## CH2CO(ads) → CH2(ads) + CO(ads) on Ru(10-15)
rev-vdW-DF2 results
remark: this method missed its lab check; the saddle is mainly another motion than the bond's breaking
E_TS − E_IS, with the adsorbed reactant as initial state: 0.72 eV
apparent activation barrier, referenced to the gas-phase reactant: -1.66 eV

## free-standing α-Ga2O3(0001) thin film (corundum, R-3c, 8 cation layers), bare slab, Miller indices for a 5.0 × 5.0 × 13.4 Å cell
r2SCAN+rVV10 results
remark: not checked against measurements; the k-mesh can miss a band edge
E_vac − E_VBM averaged over both surfaces: 7.11 eV
electron affinity E_vac − E_C (avg. of both sides): 3.61 eV
calculated band gap (counting any surface states): 3.50 eV

## ZB InP, Ta(In) center, q = +2, defect density 1×10²⁰ cm⁻³, without phonon-carrier scattering
PBEsol (partly with r2SCAN force constants) + T-matrix and Boltzmann transport results
remark: the same calculation in r2SCAN missed its lab check on dopants that give free carriers; the defect's scattering is probably a little low; from a small supercell, whose images affect the defect strongly
lattice thermal conductivity κ_L at room temperature for a boundary mean free path of 20 nm: 3.22 W m-1 K-1
lattice thermal conductivity κ_L at room temperature for a boundary mean free path of 100 nm: 6.42 W m-1 K-1
lattice thermal conductivity κ_L at room temperature for a boundary mean free path of 1000 nm: 11.8 W m-1 K-1

## amorphous InGaZnO4 with 6.9 OH per nm², F atom (bonded to Ga and Zn of the surface) of reacted F2 (split into F (on Ga and Zn) and F (on Ga)), coverage 0.86 per nm²
r2SCAN+rVV10 results
remark: one small patch, and a learned potential made the glass; the surface is metastable, as it has a lower form; other products may be lower
interatomic distance of the F-Ga bond (adsorbate to substrate): 1.97 Å
interatomic distance of the F-Zn bond (adsorbate to substrate): 2.09 Å
vertical distance above the highest heavy atom of the adsorbate-free surface: -0.2 Å

## Mn-doped Σ11 (113)[1-10] symmetric tilt grain boundary in fcc Rh, solute swapped for a Rh atom 2.3 Å from the plane of the boundary, one per 0.84 nm² of boundary area
DFT (r2SCAN) results
remark: this method missed its lab check
segregation energy relative to a substitutional site in bulk Rh (negative = favorable segregation): 0.01 eV

## ordered Hf0.5Zr0.5O2 (P-1, #2), Br(O) center, ordered alloy, Wyckoff 2i, site environment 1 Hf + 2 Zr + 1 O, d_avg = 2.20 Å
r2SCAN with HSE06 band edges results
remark: a further charge may be stable; this method missed its lab check
most positive thermodynamically stable charge state: 1 e
lowest stable defect charge state: 0.00 e

## a polycrystalline fcc Cu interconnect line with a 1 nm nonconducting liner, trench twice as deep as wide, 295 K, diffuse walls, grain length three times the conductor's width
LAK + a Boltzmann-Landauer line model results
remark: not checked against measurements; some of the line model's inputs missed their lab checks; the grain boundaries' resistance may not be converged; the grain boundaries' resistance may depend on the cell
resistance per unit length for a 12 nm wide trench: 313 Ω/μm

## gas-phase dissociative ionization e⁻ + SnH3Ph → SnH3⁺ + Ph + 2 e⁻
ωB97M-V//ωB97X-D3(BJ) results
remark: not checked against measurements
reaction threshold energy from thermochemistry at 0 K: 10.87 eV

## bare W(110) slab, reaction MoCl5 → MoCl4* + Cl* at a full inhibitor layer of diethyl disulfide (bound by Et2S2 → 2 C2H5S*; 2.7 per nm²), less one molecule per cell,, 1.48 nm² surface unit cell
r2SCAN+rVV10 results
remark: not checked against measurements; from a constrained structure, not a true saddle; the inhibitors move aside, over an unknown barrier
ΔE‡ relative to the separated reactants: -6.28 eV
barrier height measured from the adsorbed state: 0.53 eV
inhibitor-induced shift in transition-state energy (inhibited minus uninhibited surface, each at its best site): 0.48 eV

## P42/nmc-phase Hf0.5Zr0.5O2 whose cation sites are 6.25% Eu and whose O sites are 1.56% vacant, the vacancies compensating the dopant, zero pressure, one Hf15Zr15Eu2O63 SQS
r2SCAN+rVV10 results
mean BEC of Eu: 4.05 e
mean BEC of Hf: 5.26 e
mean BEC of Zr: 5.37 e
mean BEC of O: -2.66 e

## alpha-quartz SiO2 (P3221), interstitial Au, net spin 1 μB at charge 0 and 0 μB at charge -1, in a metastable form at charge -1
hybrid DFT (HSE06) results
remark: one charge is never the lowest (negative U); such values missed their lab check
emission linewidth at 0 K for electron capture by the 0 charge state: 0.65 eV
free-to-bound emission linewidth at 0 K (hole capture in charge state -1): 0.61 eV

## O loss from adsorbed MoOCl2 to give MoCl2* and O* on β-Mo2N(001) with Mo/N termination
rev-vdW-DF2 results
remark: this method puts whole depositions too far uphill
Δ_rE for separately adsorbed species: 0.41 eV